Calculated properties

PET-MAD-S 1.6 (machine-learned potential) gives ordered Sc<sub>0.25</sub>Al<sub>0.75</sub>N in No. 221 (under uniaxial strain of +3% in the [110] direction, other dimensions fixed) an energy relative to the unstrained cell of 13.08 meV/atom and a uniaxial stress, positive in tension of 14.89 GPa.
rev-vdW-DF2 predicts that ordered GeS<sub>0.25</sub>Se<sub>0.75</sub> in No. 6 (biaxially strained by -2.4% in the (001) plane) has an energy relative to the unstrained cell of 9.262 meV/atom and a mean in-plane stress, positive in tension of -2.798 GPa.